formula; symmetry; system; functional; remark; result
In₄SbAsP₂; Pc, No. 7; -; r²SCAN+rVV10; -; "G 29 GPa; E 74 GPa"
SnV2O7; P21; -; r2SCAN meta-GGA; -; magnetic moment per atom 0.00 μ_B/atom
Li₂N₂H₆Te; C2/m, No. 12; (001)-oriented surface; HSE06, as a correction to r²SCAN+rVV10; -; "HSE06-calculated ionization energy (IE) 3.17 eV; E_vac − E_C (HSE06) 0.01 eV"
Nb₃ScO₆; P6₃22, No. 182; -; a learned potential, on slabs that it relaxed and DFT didn't; -; "average surface energy of the equilibrium crystal shape from slabs relaxed with a machine-learned potential rather than DFT 2.19 J m-2; percentage area of the dominant form in the equilibrium habit, from slabs optimised with a machine-learned interatomic potential and not DFT 27 %; flatness of the equilibrium crystal shape from slabs relaxed with a machine-learning potential rather than DFT 1.1; equilibrium morphology elongation (slabs optimised with an ML potential, not with DFT) 1; sphericity Ψ of the Wulff construction from slabs optimized with a machine-learned interatomic potential and not with DFT 0.96"
ZrScC; F4̄3m, No. 216; -; r2SCAN meta-GGA; -; "G 61 GPa; E 154 GPa"
V₂PbO₇; C2, No. 5; -; r²SCAN+U; -; K_0 70 GPa
Ir₂Mn₃NaAs; P4/nmm, No. 129; -; r2SCAN meta-GGA; -; magnetic moment per atom 0.00 μ_B/atom
Cu₂Ni₁₀Y₅; Imm2, No. 44; -; r2SCAN meta-GGA; -; atomic volume 15.6 Å³ per atom
Hg₁₀GdLiSe₄S₈; P1, No. 1; -; r²SCAN+rVV10; -; formation energy -0.47 eV per atom
Ta15C13; R-3m; -; r2SCAN meta-GGA; -; "D_calc 14.56 g cm⁻³; energy above the lowest-energy combination of other phases 14 meV atom⁻¹; cohesion energy 8.49 eV per atom; electronic density of states at the Fermi level N(E_F) 0.29 per eV per atom"
Pd₇IrCo₂; P4/mmm, No. 123; -; r2SCAN meta-GGA; -; "G 72 GPa; E 193 GPa"
AlNi₆Nb; P6₃/mmc, No. 194; (0001)-oriented surface, NM calculation; r2SCAN meta-GGA; -; surface energy γ 2.21 J m-2
Sc3Ga4Al7; P4/mmm; -; r2SCAN meta-GGA; -; "D_calc 4.10 g cm⁻³; cohesion energy 3.87 eV per atom; electronic density of states at the Fermi level N(E_F) 0.354 per eV per atom"
2H-CuYO₂; P6₃/mmc, No. 194; -; r²SCAN+U; -; "Wulff-averaged surface energy 1.05 J m-2; largest {hkl} Wulff area fraction 58 %; degree of flatness of the equilibrium particle shape 1; equilibrium crystal shape (ECS) elongation 1.58; ECS sphericity 0.91; ΔE_f (5 nm particle) -2.543 eV per atom"
Th3GeSi4; Amm2; (010) surface; RPBE; on (010), next to Si and Th; "RPBE energy barrier for dissociative chemisorption of N₂(g) 0.18 eV; RPBE activation energy for N₂* dissociation 0.76 eV; N₂ dissociation TS energy (RPBE) 0.18 eV"
Sr₃ONF; Pnma, No. 62; (001)-oriented surface; G0W0@r²SCAN, with the vacuum from r²SCAN; -; "G0W0 ionization potential 3.64 eV; G0W0 electron affinity 0.34 eV"
MgRh2Bi; P4/nmm; -; GGA-PBEsol; -; "D_calc 9.35 g cm⁻³; energy above the lowest-energy combination of other phases 247 meV atom⁻¹; electronic density of states at the Fermi level N(E_F) 0.72 per eV per atom"
IrRuFeGe; P2₁/m, No. 11; (012)-oriented surface; r2SCAN meta-GGA; -; surface energy γ 1.74 J m-2
AgInP2O7; P21/c; -; r2SCAN meta-GGA; -; "G 34 GPa; E 89 GPa"
Bi₂Hf₃N₂; R3̄m, No. 166; -; r²SCAN+D4; -; atomic volume 18.3 Å³ per atom
ThMn12-type Fe₁₂Y; -; -; r2SCAN meta-GGA; -; "G 67 GPa; E 174 GPa"
ScCeSb₂; R3̄m, No. 166; -; r2SCAN meta-GGA; the magnetic order is undecided; "largest site-resolved magnetic moment 1.01 μ_B; J_s 0.00 T; magnitude of the spin polarization at the Fermi level 0.00 %"
Rb₄AsBr₃; P2₁, No. 4; -; diffusion Monte Carlo on cohesion (with LDA's fixed nodes, against r²SCAN+rVV10); -; change in cohesive energy on going from DFT to diffusion QMC -0.03 eV per atom
CsGaS2-mC16; C2/c; -; r²SCAN+rVV10; -; K_0 19 GPa